First-principles data

transition-state theory on r²SCAN+rVV10 run on one W atom adsorbed on two Pt monolayers grown pseudomorphically on Ru(0001) (remark: not checked against measurements; the adatom is metastable, as it's lower once it enters or rearranges the surface; the added element's arrangement is assumed; the prefactor is assumed, and may be tenfold off; only a scale, as the barrier is under 3 kT) finished: surface-diffusion hop rate per path, lowest-barrier direction, 400 °C = 9e+11 s⁻¹